Sr4Ti3O10:K,Ta (RP structure, 1 K_Sr and 1 Ta_Ti per 2 f.u.), lowest arrangement found, stress-free, space group C2, the ideal Ruddlesden-Popper cell's axes a ≤ b, single domain at 0 K and fixed strain / r2SCAN+rVV10 with PBEsol's Born charges and ε∞ (remark: this method missed its lab check) / dielectric constant along b between fields of ±1 MV/cm: 93.3 / b-axis polarisation at 1 MV/cm relative to zero field: 8.17 μC/cm² / stored energy density at 1 MV/cm along the b axis: 3.89 J/cm³
perovskite-type GdScO3, (110) film at +2% biaxial strain, space group Pnma, pseudocubic axes a ≤ b, single domain at 0 K and fixed strain / LDA (remark: not checked against measurements) / cross-plane relative permittivity εr from the D–E chord between ±1 MV/cm: 23.4 / out-of-plane polarization change ΔP⊥ under an applied field of 1 MV/cm: 1.98 μC/cm² / out-of-plane energy storage density at 1 MV/cm: 0.99 J/cm³
perovskite BaTiO3 with 1 In substituting for Ti and 1 H interstitial per 8 formula units, lowest arrangement found, stress-free, space group P1, pseudocubic axes a ≤ b ≤ c, single domain at 0 K and fixed strain / PBEsol (remark: the same calculation in r2SCAN+rVV10 missed its lab check; seems to include a switch that may be irreversible; the cell is polar, so this may be a frozen ferroelectric's response) / large-signal εr (E ∥ a, ±1 MV/cm): 94.1 / a-axis polarisation induced by a field of 1 MV/cm in the less polarisable sense: 4.74 μC/cm² / stored energy density ∫E dP from 0 to 1 MV/cm along a, in the stiffer sense: 2.30 J/cm³ / electric-field-induced polarisation at 1 MV/cm along the softer of the ±a directions: 11.74 μC/cm² / a-axis stored energy density U at 1 MV/cm for the softer polarity: 4.46 J/cm³
TiO2/GeO2 superlattice (rutile phase, (101) stacking), 1 and 3 cation planes in turn, stress-free, space group P21/c, the ideal rutile cell's axes, single domain at 0 K and fixed strain / PBEsol (remark: the same calculation in r2SCAN+rVV10 missed its lab check; undoped rutile TiO2 comes out much too soft) / secant permittivity along the layer normal between ±1 MV/cm: 22.3 / induced polarization P_ind (1 MV/cm, E ⊥ layers): 1.89 μC/cm² / stored energy density at an out-of-plane field of 1 MV/cm: 0.93 J/cm³
Ce-substituted perovskite SrZrO3 (1 Ce on Zr sites per 8 formula units), stress-free, space group P-1, pseudocubic axes a ≤ b ≤ c, single domain at 0 K and fixed strain / LDA (remark: not checked against measurements) / large-signal εr (E ∥ a, ±1 MV/cm): 37.8 / a-axis polarisation induced by a field of 1 MV/cm: 3.26 μC/cm² / stored energy density ∫E dP from 0 to 1 MV/cm along a: 1.63 J/cm³
RP-phase Ca4Zr3O10, (001) film at -2% biaxial strain, space group P21/c, the ideal Ruddlesden-Popper cell's axes a ≤ b, single domain at 0 K and fixed strain / r2SCAN+rVV10 with PBEsol's Born charges and ε∞ (remark: not checked against measurements; the Ruddlesden-Popper cell can't hold tilts that may lower it) / cross-plane relative permittivity εr from the D–E chord between ±1 MV/cm: 33.6 / out-of-plane polarization change ΔP⊥ under an applied field of 1 MV/cm: 2.89 μC/cm² / out-of-plane energy storage density at 1 MV/cm: 1.44 J/cm³
perovskite (CaTiO3)_8 cell with Gd occupying 2 of the Ca positions and 1 more left vacant, lowest arrangement found, stress-free, space group Pm, pseudocubic axes a ≤ b ≤ c, single domain at 0 K and fixed strain / r2SCAN+rVV10 with PBEsol's Born charges and ε∞ (remark: this method missed its lab check; the perovskite cell's tilts and polarity may come from its cation order; the cell is polar, so this may be a frozen ferroelectric's response; r2SCAN+rVV10 overestimates undoped CaTiO3's permittivity) / large-signal εr (E ∥ a, ±1 MV/cm): 97.4 / a-axis polarisation induced by a field of 1 MV/cm: 8.54 μC/cm² / stored energy density ∫E dP from 0 to 1 MV/cm along a: 4.13 J/cm³
1 Ga_Mg + 1 Li_Mg in 16-formula-unit rock-salt MgO, lowest arrangement found, stress-free, space group I4/mmm, pseudocubic axes a ≤ b ≤ c, single domain at 0 K and fixed strain / PBEsol (remark: not checked against measurements; r2SCAN+rVV10 misses the rise in permittivity seen in real (Be,Mg)O films) / dielectric constant along b between fields of ±1 MV/cm: 11.2 / b-axis polarisation at 1 MV/cm relative to zero field: 0.90 μC/cm² / stored energy density at 1 MV/cm along the b axis: 0.45 J/cm³
anatase TiO2:In,Cl (1 In replacing Ti, 1 Cl replacing O, 16-formula-unit cell), lowest arrangement found, stress-free, space group Pm, the ideal anatase cell's axes a ≤ b, single domain at 0 K and fixed strain / LDA (remark: the same calculation in r2SCAN+rVV10 missed its lab check; the cell is polar, so this may be a frozen ferroelectric's response) / dielectric constant along b between fields of ±1 MV/cm: 67.5 / b-axis polarisation at 1 MV/cm relative to zero field: 5.89 μC/cm² / stored energy density at 1 MV/cm along the b axis: 2.90 J/cm³
rutile TiO2 with 4 interstitial H and 1 Ti vacancy in 16 formula units, lowest arrangement found, stress-free, space group P1, the ideal rutile cell's axes a ≤ b, single domain at 0 K and fixed strain / r2SCAN+rVV10 with PBEsol's Born charges and ε∞ (remark: this method missed its lab check; the rutile cell can't hold a distortion that may lower it; the cell is polar, so this may be a frozen ferroelectric's response; undoped rutile TiO2 comes out much too soft) / effective k value along c over ±1 MV/cm: 199 / induced polarization at 1 MV/cm in the stiffer direction along the c axis: 17.47 μC/cm² / capacitive energy density on charging to 1 MV/cm along +c or −c, whichever is dielectrically stiffer: 7.78 J/cm³ / field-induced polarization at 1 MV/cm along c (softer field polarity): 17.59 μC/cm² / stored energy density at 1 MV/cm along c (softer field polarity): 7.78 J/cm³